* LiCdP (space group Pnma): r2SCAN formation energy per atom -0.47 eV per atom
* Mg6SbPN2 (space group P4/mmm): r2SCAN computed Eg (direct) 1.50 eV
* InSn2Br4Cl (space group I4/mcm): r2SCAN formation energy per atom -0.88 eV per atom
* HfKF5 (space group C2/c): r2SCAN high-frequency dielectric constant 2.05, frequency of the lowest-lying optic mode at the zone centre -26 1/cm, ω_max(Γ) with LO–TO splitting 619 1/cm
* beta-lithium aluminide: r2SCAN highest Γ-point phonon frequency without LO–TO splitting 365 1/cm, frequency of the lowest-lying optical mode 274 1/cm, RMS phonon frequency 269 1/cm
* MgCd(SCN)4 (space group I-4): r2SCAN ε∞ (r2SCAN) 3.09
* BeLaSi (space group P6_3/mmc): PBEsol with the coupling to phonons γ 9.91 mJ/(mol K²)
* Sr2RhIr4B4 (space group Fmmm): r2SCAN logarithmic average phonon frequency ω_log in r2SCAN 27.2 meV, intrinsic London penetration depth calculated with r²SCAN 78 nm, ξ0 (clean limit, r2SCAN) 36 nm, spread of SC gap Δ(k) over the FS, r2SCAN 90 %, r2SCAN-calculated λ × mean-squared phonon energy 1101 meV²
* CsI3 (space group Pnma), temperature: 300: r2SCAN+rVV10 τ_4ph⁻¹/τ_tot⁻¹ for heat-carrying modes (r2SCAN-BTE, T = 300 K) 16 %, phonon mean free path at which the normalized cumulative κL reaches 0.5 (BTE with r2SCAN, T = 300 K) 3.7 nm
* NaCaSb (space group Pnma): r2SCAN+rVV10 crystallographic density Dx 3.57 g cm⁻³, energy above the convex hull of competing phases -46 meV/atom, atomisation energy per atom 3.01 eV per atom
* InAg2S2Cl (space group Cmc2_1): r2SCAN+rVV10 formation energy per atom -0.57 eV per atom
* HoNaGeO4 (space group Pnma): r2SCAN (remark: 4f levels left out) computed Eg 4.38 eV